With GGA-PBE, we obtain for In5Sn (C2/m) (-1.5% biaxial strain in the (010) plane) an electronic density of states near the Fermi level (within about 0.2 eV) of 0.482 states/eV per atom, a ΔE vs. the undeformed cell of 1.062 meV/atom and a mean in-plane stress (negative in compression) of -0.316 GPa. Calculations on FePdNi2 (R3m) (-3% uniaxial strain along [0001], other dimensions held) with r2SCAN meta-GGA yield an electronic density of states near the Fermi level (within about 0.2 eV) of 0.995 states/eV per atom, an avg. Fermi velocity vF of 3.137 10⁵ m/s, a spin polarisation of the electronic states near the Fermi level of -72.39 %, a max. atomic spin moment ms of 3.017 μB, a ΔE vs. the undeformed cell of 13.13 meV/atom and a stress along the uniaxial loading direction (positive for tension) of -11.39 GPa. Calculations on SbPbS2 (P6_3/mmc) with r2SCAN meta-GGA yield an electronic density of states near the Fermi level (within about 0.2 eV) of 0.297 states/eV per atom. Calculations on InAl (R-3m) with RPBE yield an electronic density of states near the Fermi level (within about 0.2 eV) of 0.461 states/eV per atom and an avg. Fermi velocity vF of 13.13 10⁵ m/s. With GGA-PBE, we obtain for B2 NiGa (Pm-3m) an electronic density of states near the Fermi level (within about 0.2 eV) of 0.449 states/eV per atom and an avg. Fermi velocity vF of 6.791 10⁵ m/s. With GGA-PBE, we obtain for Hf2WTi2C5 (R3m) (+1.5% uniaxial strain along [1-100]) an electronic density of states near the Fermi level (within about 0.2 eV) of 0.236 states/eV per atom, a ΔE vs. the undeformed cell of 3.553 meV/atom and a stress along the uniaxial loading direction (positive for tension) of 6.834 GPa. With optB88-vdW, we obtain for AlBNSb (P3m1) an electronic density of states near the Fermi level (within about 0.2 eV) of 0.253 states/eV per atom. Calculations on ScNbPb4 (I422) with revTPSS yield an electronic density of states near the Fermi level (within about 0.2 eV) of 0.680 states/eV per atom.